Computed values

Crystal & Space group & System & Functional & Remark & Result \\
\hline
InGaCdO4 & R3m, rhombohedral & on the lattice of InGaZnO4 & PBEsol & doubtful & static dielectric constant 10.3 \\
VW & Cmmm, orthorhombic & - & HSE06 & - & volume 14.5 Å³/atom \\
C15H15N3O2 & P-1, triclinic & at 1 GPa & r2SCAN+D3(BJ) & - & electron effective mass 3.22 m_e \\
C3H9Br2IS & C2/c, monoclinic & - & HSE06 & - & lowest optical phonon at the zone centre (negative if imaginary) 12.13 cm⁻¹ \\
TiMoS2Te2 & P3m1, trigonal & - & LDA & - & density of states within about 0.2 eV of the Fermi level 0.410 states/eV per atom \\
PtNi4Zn & Cmmm & no spin & r²SCAN & - & density of states within about 0.2 eV of the Fermi level 1.512 states/eV per atom \\
Na2H2Te & C2/c, monoclinic & - & PBEsol & doubtful & electron effective mass 0.32 m_e \\
CuScSeTe & R3m, rhombohedral & - & PET-OMat-S+D3(BJ) (machine-learned potential) & - & volume 26.2 Å³/atom \\